Formula; Symmetry; Case; Functional; Remark; Result; expt.
sodium barium orthovanadate (NaBaVO4); Cmcm, no. 63; -; DFT-r2SCAN; -; computed energy gap 4.19 eV; -
potassium hexabromopalladate(IV) (K2PdBr6); Fm-3m, no. 225; gap: HSE06, wavelength: 589, thickness: 500; r2SCAN+rVV10 with independent particles and HSE06's gap, where absorption reaches 1 per μm; by direct transitions alone, 0.65 eV above the indirect gap; photon energy at which the absorption coefficient reaches 1 μm⁻¹ 1.84 eV; -
K4TlI5; I4/m; -; DFT-HSE06; -; computed E_g^dir 4.10 eV; -
B4S6Cl4; P1; -; r2SCAN+D4; -; volumetric mass density 1.87 g cm⁻³; -
LiLu2Cl6; C2/m, no. 12; -; DFT-r2SCAN; -; cell volume per atom 24.3 Å³/atom; -
Ba3N2(CN2)2; C2/m, no. 12; -; r2SCANh; -; enthalpy of formation -0.85 eV/atom; -
MgAl2SiAs4; I-4; -; DFT-HSE06; -; computed E_g^dir 1.86 eV; -
yttrium nickelate (YNiO3); Pnma, no. 62; -; DFT-r2SCAN; -; "highest magnetic moment on any atom 1.32 μB; ferromagnetic stabilization energy relative to the lowest competing magnetic order 10 meV per magnetic atom"; YNiO3 (phase not stated): ordered moment 0.7 μB (for Ni, Ni4+ site, contracted octahedra, neutron diffraction)
PdPtI4; P42/m, no. 84; -; optB86b-vdW; -; magnetic moment per atom 0.00 μ_B/atom; -
CsLuZn3Se5; R3m; -; r2SCAN+rVV10; -; cell volume per atom 25.7 Å³/atom; -
Li2Y2Ag; P4/nmm, no. 129; -; DFT-PBE; -; magnetic moment per atom 0.05 μ_B/atom; -
Rb2CoMnO4; I-4, no. 82; -; r2SCAN+U; -; cell volume per atom 16.0 Å³/atom; -
CsKH2; P63/mmc, no. 194; -; DFT-HSE06; -; computed energy gap 3.50 eV; -
Ra2AcSbO6; C2/m; -; DFT-HSE06; -; cell volume per atom 17.2 Å³/atom; -
KLaHf2S6; C2/m, no. 12; -; DFT-PBEsol; -; cell volume per atom 29.2 Å³/atom; -
MgBe2P2; P-3m1, no. 164; -; diffusion Monte Carlo on cohesion (with LDA's fixed nodes); -; E_coh (DMC) 3.53 eV/atom; -
CaMgV2O4; R-3m, no. 166; -; DFT-r2SCAN; -; enthalpy of formation -2.63 eV/atom; -
TlAl2SbO6; C2/m, no. 12; -; r2SCAN+rVV10; -; "volumetric mass density 5.37 g cm⁻³; E_compound − E_competing phases 107 meV atom⁻¹; atomisation energy per atom 5.27 eV/atom"; -
LaMo4CN4; P4/mmm, no. 123; non-spin-polarized; DFT-r2SCAN; -; bulk modulus 236 GPa; -
quaternary Heusler MnFeCoGe; -; -; DFT-r2SCAN; -; cell volume per atom 11.4 Å³/atom; -
cesium selenide (Cs2Se); P4/mmm, no. 123; -; rev-vdW-DF2; -; enthalpy of formation -1.07 eV/atom; -
LuAgS2; R-3m; -; r2SCAN+rVV10; -; magnetic moment per atom 0.00 μ_B/atom; -
Ba2AuSb; Fm-3m; start: r²SCAN; G₀W₀@r2SCAN; -; "minimum direct G0W0 band gap (r2SCAN starting point) 1.52 eV; minimum direct gap minus fundamental gap from G0W0 on top of r2SCAN 0.35 eV"; -
LiBeN; P4/nmm, no. 129; -; DFT-PBE; -; "modulus of rigidity 82 GPa; Young modulus 201 GPa"; -